DFT results

* CoFeF6 (space group P2_1/c), transition: Néel: r²SCAN linear response, Monte Carlo Néel temperature from linear-response theory 437 K
* Rb2NiPdF6 (space group P6_3/mmc): r²SCAN linear response, Monte Carlo Néel temperature from linear-response theory 429 K
* Li2BaOs2O7 (space group I4/mmm): r²SCAN linear response, Monte Carlo Néel temperature from linear-response theory 616 K
* KFeTe2 (space group I-4m2): r²SCAN linear response, Monte Carlo Néel temperature from linear-response theory 423 K